Computed values

Within r2SCAN ΔSCF on r2SCAN+rVV10 geometries, a surface O atom (bonded to 2 H and Al; donating 2 H bonds to O; 0.3 Å below the adsorbate-free surface's top heavy atom) beside intact adsorbed acetylacetone (enol) on OH-terminated α-Al2O3(0001) with terminal and bridging OH densities of 5.1 and 5.1 nm⁻², respectively (surface concentration Γ = 0.73 nm⁻²) (remark: a bond of the surface opens) is found to have an O 1s binding energy (referenced to the vacuum level of the adsorbate-free surface, calibrated to one measured line) of 539.23 eV, an O 1s core-level shift with respect to the substrate line of 2.71 eV, an O 1s CLS in the initial-state approximation, relative to the substrate peak of 1.65 eV and a screening component of the substrate-referenced oxygen 1s binding-energy shift of 1.06 eV.